Crystal; Symmetry; Case; Functional; Remark; Result
Ta3Nb3C2N4; Cm; at 5 GPa; DFT (PBE); -; DOS within ~0.4 eV of EF 0.330 states/eV per atom
HfNbSi2O8; P2; -; DFT (r2SCAN); doubtful: the average over energy may be far from the value at the Fermi level itself, and can even change the other way; DOS within ~0.4 eV of EF 0.311 states/eV per atom
TiMo3S8; P-6m2; -3% biaxial strain in the (0001) plane; r2SCAN+rVV10; doubtful: the average over energy may be far from the value at the Fermi level itself, and can even change the other way; DOS within ~0.4 eV of EF 0.115 states/eV per atom
Pt4S3Se3Te2; Pm; +4.5% uniaxial strain along [100]; vdW-DF-C09; -; "DOS within ~0.4 eV of EF 0.256 states/eV per atom; E_strained − E_unstrained 3.767 meV/atom; applied uniaxial stress (σ > 0 for tension) 1.270 GPa"
MnFePtPd; P4mm; on the lattice of MnFePtNi; DFT (PBE); -; "DOS within ~0.4 eV of EF 0.876 states/eV per atom; max. atomic spin moment ms 3.572 Bohr magnetons"
MnNiO2; P2/m; -; DFT (PBEsol); -; "DOS within ~0.4 eV of EF 0.769 states/eV per atom; max. atomic spin moment ms 4.098 Bohr magnetons"
YTaAg2Cu8; R3m; -1% biaxial strain in the (0001) plane; DFT (PBE); -; "DOS within ~0.4 eV of EF 0.443 states/eV per atom; E_strained − E_unstrained 2.391 meV/atom; direction-averaged in-plane stress σip (positive for tension) -2.492 GPa"
NbTi3O8; C2/m; -3% biaxial strain in the (001) plane, other dimensions held; GFN1-xTB (tight binding); -; "DOS within ~0.4 eV of EF 0.379 states/eV per atom; E_strained − E_unstrained 18.45 meV/atom; direction-averaged in-plane stress σip (positive for tension) -11.05 GPa"
InGe2TaTe8; Cm; +1.5% uniaxial strain along [010], other dimensions held; PBE+D3(BJ); -; "DOS within ~0.4 eV of EF 0.321 states/eV per atom; E_strained − E_unstrained 1.150 meV/atom; applied uniaxial stress (σ > 0 for tension) 1.004 GPa"
WZrS3Se; P3m1; on the lattice of WMoS3Se; PBE+D3(BJ); -; DOS within ~0.4 eV of EF 0.358 states/eV per atom
Nb2PtPdSi2; Pmn2_1; +3% biaxial strain in the (001) plane; DFT (r2SCAN); -; DOS within ~0.4 eV of EF 0.514 states/eV per atom
GdFe4Al8; I4/mmm; -; DFT (PBEsol); -; "DOS within ~0.4 eV of EF 0.582 states/eV per atom; spin polarization around the Fermi energy -28.66 %; max. atomic spin moment ms 6.909 Bohr magnetons"
HfZrTi4N6; P3m1; -; DFT (PBE); -; DOS within ~0.4 eV of EF 0.409 states/eV per atom
Nb2TiVO8; Cm; -1.6% biaxial strain in the (001) plane; DFT (r2SCAN); -; "DOS within ~0.4 eV of EF 0.210 states/eV per atom; spin polarization around the Fermi energy 51.63 %; max. atomic spin moment ms 1.327 Bohr magnetons"
Hf2Zr4C3N3; C2/m; +2.4% biaxial strain in the (100) plane, other dimensions held; DFT (PBE); -; "DOS within ~0.4 eV of EF 0.261 states/eV per atom; E_strained − E_unstrained 24.86 meV/atom; direction-averaged in-plane stress σip (positive for tension) 12.78 GPa"
TaNbC2; P-6m2; on the lattice of TaNbN2; DFT (PBEsol); -; DOS within ~0.4 eV of EF 0.694 states/eV per atom
Ta3VC4; Cmmm; -; LAK; -; DOS within ~0.4 eV of EF 0.359 states/eV per atom
Ti3Mo5N8; Pmm2; +3% uniaxial strain along [001], other dimensions held; r2SCAN+rVV10; -; DOS within ~0.4 eV of EF 0.326 states/eV per atom
Sn6SiC5; Cm; at 2 GPa; DFT (LDA); -; DOS within ~0.4 eV of EF 0.269 states/eV per atom
HfTiN2; C2/m; -; LAK; -; DOS within ~0.4 eV of EF 0.388 states/eV per atom
CuAl5; P-3m1; -; DFT (LDA); -; DOS within ~0.4 eV of EF 0.356 states/eV per atom
WMoTa2S8; P3m1; at 3 GPa; DFT (r2SCAN); -; DOS within ~0.4 eV of EF 0.313 states/eV per atom
Ti6CN5; C2/m; -; DFT (r2SCAN); -; DOS within ~0.4 eV of EF 0.354 states/eV per atom
Fe3Co10Pt; P3m1; -; DFT (PBE); -; "DOS within ~0.4 eV of EF 1.147 states/eV per atom; spin polarization around the Fermi energy -45.65 %; max. atomic spin moment ms 2.397 Bohr magnetons"
WMo3N4; P3m1; P3m1 order with 6% unlike pairs; DFT (PBE); -; DOS within ~0.4 eV of EF 0.381 states/eV per atom
TaMoS4; P-3m1; -1.6% biaxial strain in the (10-10) plane; PBE+D3(BJ); -; "DOS within ~0.4 eV of EF 0.317 states/eV per atom; E_strained − E_unstrained 4.494 meV/atom; direction-averaged in-plane stress σip (positive for tension) -2.422 GPa"
Fe7PtPd6; P4/mmm; -; DFT (PBE); -; "DOS within ~0.4 eV of EF 0.713 states/eV per atom; spin polarization around the Fermi energy -56.66 %; max. atomic spin moment ms 2.957 Bohr magnetons"
VNb2N3; C2/m; -; DFT (PBEsol); -; DOS within ~0.4 eV of EF 0.569 states/eV per atom
CrNbN2; P4/mmm; spins alternating (110) planes; DFT (PBEsol); doubtful; DOS within ~0.4 eV of EF 0.478 states/eV per atom
W3MoS4Te4; Pm; +3% uniaxial strain along [010], other dimensions held; r2SCAN+rVV10; -; DOS within ~0.4 eV of EF 0.270 states/eV per atom
pyrite-type PdSb2; -; -; DFT (PBE); doubtful; DOS within ~0.4 eV of EF 0.307 states/eV per atom
Pd8In2Se; P4/mmm; +6.75% shear strain between [100] and [001]; optB88-vdW; -; DOS within ~0.4 eV of EF 0.353 states/eV per atom